DFT results

GeSiCSn in R3m / GGA-PBE / cell length a 3.769 Å / lattice parameter c 18.56 Å
Ga3 Se1 Te2 in Cm, No. 8, As incorporated on the Te sublattice (site 1 of 4), 25% As substitution / PBE+D3(BJ) / cell length a 16.31 Å / b lattice parameter 4.003 Å / lattice parameter c 9.967 Å / average distance from the dopant site to its 3 nearest neighbors 2.475 Å / change in cell volume per atom -5.620 %
Cd1 Mg1 S1 Se1 in Pmm2, No. 25, N incorporated on the Se sublattice (site 1 of 3), substitution level 1/6 / GGA-PBEsol / cell length a 4.137 Å / b lattice parameter 4.136 Å / lattice parameter c 16.84 Å / average distance from the dopant site to its 4 nearest neighbors 2.004 Å / change in cell volume per atom -5.490 %
Al1 Ga1 N2 in P3m1, No. 156, Zn incorporated on the Al sublattice, 25% Zn substitution / GGA-PBEsol / cell length a 3.159 Å / lattice parameter c 5.132 Å / average distance from the dopant site to its 4 nearest neighbors 1.997 Å / change in cell volume per atom 1.572 %
Si7 Sn1 in Fmm2, No. 42 / GGA-PBE / cell length a 7.942 Å / b lattice parameter 7.949 Å / lattice parameter c 11.19 Å / density ρ 2.964 g cm⁻³ / mean nearest-neighbour distance 2.398 Å / average distance d_avg from Sn to the 4 nearest atoms 2.579 Å
B1 Ga1 P2 in R3m, No. 160, Zn incorporated on the B sublattice, 25% Zn doping, in-plane biaxial strain of +1.6%, (0001) orientation (pseudocubic {111}) / GGA-PBE / cell length a 3.602 Å / lattice parameter c 18.00 Å / average distance from the dopant site to its 4 nearest neighbors 2.290 Å / change in cell volume per atom 1.998 %
Ba1 Hf1 Se6, two-dimensional (2D) nanosheet / GGA-PBEsol / cell length a 3.882 Å / mean nearest-neighbour distance 2.796 Å / thickness between the outermost atoms 9.082 Å / average distance d_avg from Ba to the 9 nearest atoms 3.273 Å
Ge3Si3N8 in Pm / GGA-PBEsol / cell length a 7.815 Å / b lattice parameter 2.995 Å / lattice parameter c 7.846 Å